Task: estimate the ωB97M-V/C-PCM//B3LYP-D4 result for Si-N bond breaking by acid hydrolysis (H₃O⁺ in water, Si3N4 cluster model Si(OH)₃-NH₂) (3 additional explicit water molecules, 1 M etchant, associative mechanism) (remark: this method missed its lab check; the change with temperature is unreliable; ωB97M-V's Si-N barriers are far below those from measured etch rates).
Answer: log10 of the Eyring rate constant per bond (s⁻¹) at 80 °C and 1 M etchant 8.4 and log10 of the Eyring rate constant per bond (s⁻¹) at 160 °C and 1 M etchant 8.0

Task: estimate the RPBE result for cubic Ge (No. 227) (under uniaxial compression along [110], all other stress components relaxed) (remark: not checked against measurements).
Answer: ideal compressive strength σc (first local maximum in true stress) 16.7 GPa and engineering compression strain ε_peak corresponding to the peak stress 14 %

Q: What does DD-r²SCAN give for a H–Ge defect pair (Hᵢ–Ge_Al) in alpha-Al₂O₃ (No. 167) (minimum-energy configuration at every charge state) (remark: not checked against measurements)?
A: The lowest principal value of the defect elastic dipole, q = -2, Fermi energy at the valence-band maximum (expansion positive) is 16.8 eV, the P2 (principal elastic dipole components ordered P1 ≤ P2 ≤ P3, positive = expansive), q = -2, EF = E_VBM is 40.1 eV and the largest principal value of the elastic dipole tensor in charge state -2 with the Fermi level at the VBM (positive for lattice expansion) is 40.1 eV.

Task: estimate the RPBE//r²SCAN+rVV10 result for the reaction Mn(CH3)* + Cl* + CH4(g) → Mn(CH3)2* + HCl(g) at a top Mn atom (originally bonded to 5 Cl) on MnCl₂ surface with (10-14) orientation (1.58 nm² supercell) (remark: not checked against measurements; a state may be metastable).
Answer: ligand uptake energy (negative = exothermic) 2.54 eV

Task: estimate the r²SCAN+rVV10 result for SiH₄ adsorbed on amorphous HfO₂ with 6.7 F per nm² (molecular adsorption, coverage 0.84 nm⁻²) (remark: one small patch, and a learned potential made the glass; the surface is metastable, as it has a lower form).
Answer: adsorbate net charge from Bader analysis 0.03 e and vacuum level shift ΔE_vac due to adsorption -0.24 eV

Task: estimate the ωB97M-V/C-PCM//B3LYP-D4 result for the aqueous cleavage of the Si-Ge bond of SiH2(OH)-Ge(GeH3)3 (a cluster model of SiGe) by HF (3 further explicit waters, etchant at 1 mol/L, associative path) (remark: this method missed its lab check; the change with temperature is unreliable; ωB97M-V's barriers for Ge and SiGe are far above those from measured etch rates).
Answer: log10 of the Eyring rate constant per bond (s⁻¹) at 80 °C and 1 M etchant 0.8

Q: What does r²SCAN-D4//ωB97X-D3(BJ) give for the gas-phase ion-pair formation e⁻ + HfCl4(py) → HfCl3(py)⁺ + Cl⁻ + e⁻ (py: pyridine) (remark: not checked against measurements)?
A: The Eth (thermochemical, 0 K) is 6.76 eV.

Task: estimate the rev-vdW-DF2//r²SCAN+rVV10 result for benzotriazole adsorbed on amorphous Si3N4 with 4.3 NH2 and 4.3 NH per nm² (coverage 0.86 per nm², intact) (remark: not checked against measurements; one small patch, and a learned potential made the glass; the surface is metastable, as it has a lower form).
Answer: E_ads (negative for stable adsorption) -0.99 eV